tetragonal Fr5HF4 (space group I4/m) was studied in GGA-PBEsol, where its V/N equals 29 Å3/atom.
triclinic Ta3W3Mo2 (space group P-1) was studied in r2SCAN+SOC, where its D(E) averaged from about 0.4 eV below to about 0.4 eV above EF equals 0.508 states/eV per atom.
Within r2SCAN+D3(BJ), R-niobium pentoxide(010) (3.8 Å slab) is found to have an E_vac − E_CBM of 3.8 eV. Experimentally, Nb2O5 (phase not stated) has an electron affinity of 4.25 eV.
S substituting for As (site 4 of 5) in In3GaAs4 (space group Amm2) (1 in 16) was studied in GGA-PBEsol, where its substitutional energy equals -0.2 eV.
Within SOGGA, hexagonal WMn2 (space group P63/mmc) is found to have a D(E) averaged from about 0.4 eV below to about 0.4 eV above EF of 1.254 states/eV per atom.
A substitutional Al impurity at the Si site (Al_Si) (site 4 of 4) in trigonal HfSi2C3 (space group P3m1) (25% Al substitution) was studied in HSE (remark: doubtful), where its theoretical widest gap in the density of states around EF equals 0.711 eV, its total magnetization of the cell equals 0.120 μ_B and its max. atomic spin moment ms equals 0.054 μ_B.
Within r²SCAN, Ca3PCl3 (space group Pm-3m) is found to have an E_form of -2.3 eV per atom.
CuAlSTe (space group Cc) was studied in HSE, where its unit cell dimension a equals 8.060 angstrom, its lattice parameter b equals 8.061 angstrom, its length of lattice vector c equals 6.823 angstrom, its density equals 4.563 g/cc, its average distance from each atom to its closest neighbor equals 2.379 angstrom and its interaxial angle β in the conventional cell equals 124.8 deg.
The (001) surface of KGeTe3 (space group P-1) (6.5 Å film) was studied in HSEsol+SOC, where its E_vac − E_CBM equals 3.3 eV.
A substitutional Mo impurity at the Mg site (Mo_Mg) (site 2 of 3) in wadsleyite (magnesium orthosilicate) (1-in-16 replacement) was studied in AK13 (remark: doubtful: differences from other cells or methods may come from unequal k-meshes, smearings or other settings), where its max. atomic spin moment ms equals 1.787 μ_B.
The (110) surface of Pd2GeSi (space group P4mm) (14.5 Å film) was studied in HSE, where its D(E) averaged from about 0.2 eV below to about 0.2 eV above EF equals 0.189 states/eV per atom.
Within vdW-DF3-opt1, monoclinic Ge4Sn3Si3C6 (space group Cm) (remark: doubtful: it includes the strain energy of another functional's geometry) is found to have a formation energy referenced to the Pm phases of Ge2Si3C3 and Ge2Sn3C3 of 29.41 meV atom⁻¹.
A (010)-oriented surface of monoclinic AlSb (aluminum antimonide) (space group Cm) (8.0 Å slab) was studied in HISS (remark: doubtful), where its D(E) averaged from about 0.2 eV below to about 0.2 eV above EF equals 0.111 states/eV per atom.
Within MACE-MPA-0 (machine-learned potential), monoclinic Sc3Au2AlZn3 (space group Cm) is found to have a V/N of 18 Å3/atom.
A (110) film of Sc2CuS (about 10 Å thick (on the ordered crystal's own axes), with Lu for the outermost Sc) was studied in BEEF-vdW, where its D(E) averaged from about 0.2 eV below to about 0.2 eV above EF equals 0.749 states/eV per atom.
K substituting for Cs in CsRbTl2I4 (space group P2/m) (1 in 4) was studied in HSE, where its theoretical widest gap in the density of states around EF equals 3.797 eV and its theoretical HOMO-LUMO gap equals 3.797 eV.
A substitutional As impurity at the Te site (As_Te) in trigonal LiLuSTe (space group P3m1) (1-in-9 replacement) was studied in r2SCAN+D3(BJ), where its theoretical widest gap in the density of states around EF equals 1.866 eV and its theoretical HOMO-LUMO gap equals 0.000 eV.
A neutral O interstitial in Pd3AuP8 (space group R-3) (24-atom cell) was studied in r²SCAN, where its D(E) averaged from about 0.4 eV below to about 0.4 eV above EF equals 0.309 states/eV per atom.
Within SevenNet-0 (machine-learned potential), a substitutional Cl impurity at the I site (Cl_I) in cubic Rb3OI (space group Pm-3m) (1-in-7 replacement) is found to have a substitutional energy of -0.5 eV.
Within r²SCAN, monoclinic Ca4PdIn(001) (space group C2/c) (11.2 Å slab) is found to have a work function of 2.9 eV.
Within v2-sregTM, neutral antisite B on the Ni sublattice (B_Ni) in tetragonal HfNi2B2 (space group I4/mmm) (25-atom simulation cell) is found to have a D(E) averaged from about 0.4 eV below to about 0.4 eV above EF of 0.514 states/eV per atom.
Within HISS, tetragonal Ag3CuAl3(110) (space group I4mm) (10.5 Å slab) is found to have a theoretical band gap of 0.0 eV.
Within HSE, rhombohedral Ti5Mo2C7 (space group R-3m) is found to have an E_form of -0.7 eV per atom.
A neutral Cl-site vacancy (V_Cl) in orthorhombic TiClI2 (space group Cmcm) (32-atom simulation cell) was studied in r2SCAN+D3(BJ) (remark: doubtful), where its total magnetization of the cell equals 9 μ_B.